r2SCAN+rVV10 predicts that the (0001) facet of tungstenite (WS2) (P6_3/mmc) (top layer S, then W) has a surface energy of 0.19 J/m2.
r²SCAN gives Pt2 Se2 Y7(100) surface (Imm2) (top layer Pt2 Se2 Y7, then Pt2 Se2 Y7) a surface energy of 1.22 J/m2.
r²SCAN gives the (20-1) surface of Dy2CoGe2 (C2/m) (ending in Dy over DyGe) a surface energy of 0.98 J/m2.
r²SCAN predicts that the (100) surface of Ca2WO5 (C2) (ending in O over Ca) has a surface energy of 1.00 J/m2.
r2SCAN+rVV10 gives Al1 Ba2 La1 Te5(100) surface (Cmc2_1) (top layer a half layer of Al1 Ba2 La1 Te5, then Al1 Ba2 La1 Te5) a surface energy of 0.70 J/m2.
r²SCAN gives the (103) surface of Ti2Cu (I4/mmm) (ending in Ti2Cu over Ti2Cu) a surface energy of 2.09 J/m2.
r²SCAN gives D022 VAl3(112) surface (top layer VAl3, then VAl3) a surface energy of 1.71 J/m2.
r²SCAN gives Na2 O7 Te1 U1(110) surface (Ama2) (top layer O, then O and O) a surface energy of 0.74 J/m2.
r²SCAN gives Mg1 S3 Zn2(110) surface (Cmc2_1) (top layer MgZnS2, then Zn2S2) a surface energy of 0.58 J/m2.
r²SCAN gives zircon-type YAsO4(100) surface (top layer O, then YAsO2) a surface energy of 0.71 J/m2.
r²SCAN gives Ga2 Mg1 O6 Te1(11-1) surface (C2/c) (top layer GaO, then MgO) a surface energy of 0.97 J/m2.
r2SCAN+U predicts that the (10-1) surface of Y2FeCrO6 (P21/c) (ending in O over 2 O and Y) has a surface energy of 1.67 J/m2.